According to DFT-r2SCAN, Cd2Zn2Ti9N8 (P-3m1) (face: (0 1 6)) has a share of the equilibrium shape on {016} of 43 %.